Computed values

Q: What does r2SCAN+rVV10 give for Ag₄Y₃Ge₄ (space group Immm)?
A: The net spin moment is 0.00 Bohr magnetons per atom.

Q: What does rev-vdW-DF2 give for Sb₈S₃ (space group R3̄m)?
A: The net spin moment is 0.00 Bohr magnetons per atom.

Q: What does HSE06 give for BeP2N4 (space group Fd-3m)?
A: The net spin moment is 0.00 Bohr magnetons per atom.

Q: What does r²SCAN give for Mg2Ge3O8 (space group P63mc)?
A: The net spin moment is 0.00 Bohr magnetons per atom.

Task: estimate the HSE06 result for Ta₂LaNaO₇ (space group I4̄m2).
Answer: net spin moment 0.00 Bohr magnetons per atom

Q: What does r²SCAN give for Ga₈Ra₈O₁₉ (space group C2/m)?
A: The net spin moment is 0.00 Bohr magnetons per atom.

Q: What does r2SCAN+rVV10 give for β-molybdenum diboride (space group R3̄m)?
A: The net spin moment is 0.00 Bohr magnetons per atom.

Q: What does r2SCAN+U give for Ca₄FeAl₅Si₆O₂₆H₂ (space group Pm)?
A: The net spin moment is 0.00 Bohr magnetons per atom.

Q: What does r2SCANh give for α-lithia?
A: The net spin moment is 0.00 Bohr magnetons per atom.

Q: What does r2SCAN+rVV10 give for In4Te2Se3 (space group C2/m)?
A: The net spin moment is 0.00 Bohr magnetons per atom.

Task: estimate the r²SCAN result for Ag₃PtK₂ (space group R3̄m).
Answer: net spin moment 0.00 Bohr magnetons per atom

Q: What does r²SCAN give for SrCa3Si4 (space group Pmm2)?
A: The net spin moment is 0.00 Bohr magnetons per atom.

Task: estimate the r²SCAN result for RuRhGa2 (space group Fm-3m).
Answer: net spin moment 0.00 Bohr magnetons per atom

Q: What does r²SCAN give for SrBa₂B₁₈ (space group P4/mmm)?
A: The net spin moment is 0.00 Bohr magnetons per atom.

Q: What does r²SCAN give for AlY₄Se₃ (space group Pm3̄m)?
A: The net spin moment is 0.00 Bohr magnetons per atom.

Task: estimate the r2SCAN+U result for Ga2Al2Sb2O9 (space group Pbam).
Answer: net spin moment 0.00 Bohr magnetons per atom

Q: What does r2SCAN+rVV10 give for HfZrO4 (space group P21/c)?
A: The net spin moment is 0.00 Bohr magnetons per atom.

Q: What does r²SCAN give for MAX-phase GaSc₂C?
A: The net spin moment is 0.00 Bohr magnetons per atom.

Task: estimate the HSE06+D3 result for CuPO₃F (copper monofluorophosphate) (space group P1̄).
Answer: net spin moment 0.00 Bohr magnetons per atom

Task: estimate the r²SCAN result for ScPd5Sb (space group P4/mmm).
Answer: net spin moment 0.00 Bohr magnetons per atom

Task: estimate the r²SCAN result for Hf₃Si (space group Cmcm).
Answer: net spin moment 0.00 Bohr magnetons per atom

Q: What does r2SCAN+rVV10 give for Zn₂HgTe₃ (space group Imm2)?
A: The net spin moment is 0.00 Bohr magnetons per atom.

Q: What does r2SCANh give for thortveitite-type lutetium pyrosilicate?
A: The net spin moment is 0.00 Bohr magnetons per atom.

Task: estimate the r2SCANh result for In2AlP3 (space group I-4m2).
Answer: net spin moment 0.00 Bohr magnetons per atom

Q: What does r²SCAN give for In₃Mg₂Y (space group P4/mmm)?
A: The net spin moment is 0.00 Bohr magnetons per atom.

Task: estimate the r²SCAN result for YZn11Al (space group Imm2).
Answer: net spin moment 0.00 Bohr magnetons per atom

Task: estimate the HSE06 result for LuBiS3 (space group Pnma).
Answer: net spin moment 0.00 Bohr magnetons per atom

Q: What does r²SCAN give for Ti₂ScO₅ (space group C2/c) (remark: the magnetic order is undecided)?
A: The net spin moment is 0.12 Bohr magnetons per atom.

Task: estimate the r2SCAN+rVV10 result for Bi₄Ba₈O₃ (space group C2).
Answer: net spin moment 0.00 Bohr magnetons per atom

Q: What does HSE06 give for Ag2Al2SeS3 (space group C2)?
A: The net spin moment is 0.00 Bohr magnetons per atom.

Task: estimate the r2SCAN0 result for Mo₂Ba₃O₇ (space group I4/mmm).
Answer: net spin moment 0.00 Bohr magnetons per atom

Task: estimate the r2SCAN+rVV10 result for Ti2PTe2 (space group R-3m).
Answer: net spin moment 0.00 Bohr magnetons per atom